First-principles data

crystal & method & remark & log10 of the desorption rate constant in s⁻¹ at 200 °C & log10 of the desorption rate constant in s⁻¹ at 300 °C & log10 of the desorption rate constant in s⁻¹ at 400 °C \\
\hline
AlCl3 adsorbed on Ru(0001) & detailed balance with unit sticking on r2SCAN+rVV10//rev-vdW-DF2 & the same calculation in rev-vdW-DF2 missed its lab check on binding energies; some starts fell apart, so it may be short-lived & -11.5 & -6.7 & -3.4 \\